| formula | space group | case | theory | remark | substitutional energy [eV] |
|---|---|---|---|---|---|
| Y₃RuO₇ (yttrium ruthenium oxide) | No. 20 | point defect Co_Ru, 1 in 4 | HSE | not the ground state | 2.1 |